hexagonal FeGeRh [P-62m]; LAK; D(E) averaged from about 0.2 eV below to about 0.2 eV above EF 0.490 states/eV per atom; spin polarization near the Fermi level -64.76 %; largest on-site spin moment 3.133 μB
tetragonal LaO2SeTi [P4/mmm]; LDA; D(E) averaged from about 0.2 eV below to about 0.2 eV above EF 0.398 states/eV per atom
NiSi [Pmmn], -1.5% uniaxial strain along [001]; MS2; D(E) averaged from about 0.2 eV below to about 0.2 eV above EF 0.256 states/eV per atom; average electron speed at the Fermi level 6.026 10⁵ m/s; ΔE vs. the undeformed cell 3.267 meV/atom; uniaxial stress (tension positive) -6.459 GPa
monoclinic CoPtSi2 [P2_1]; PBEsol; D(E) averaged from about 0.2 eV below to about 0.2 eV above EF 0.394 states/eV per atom